First-principles data

PBEsol on HSE06 geometries run on diamond cubic silicon (space group Fd-3m), Te-Pt pair (Te_Si–Pt_Si), charge +1, spin 1/2, about Cs symmetry, nucleus: Si with 4 Si at 2.35 to 2.37 Å, 3.88 Å from the atom with the most spin, mean of 2 alike finished: net spin within the atom's Voronoi cell = 0.036 electrons
DD-PBE0 on HSE06 geometries run on 4H-silicon carbide, vanadium at the Si position neighboring Cl at the C position, 4H polytype, charge 0, spin 1, on the quasi-cubic site of C and the quasi-cubic site of Si, about Cs symmetry, nucleus: Si with 4 C at 1.84 to 1.93 Å, 2.7 Å from the atom with the most spin, mean of 2 alike finished: net spin within the atom's Voronoi cell = 0.019 electrons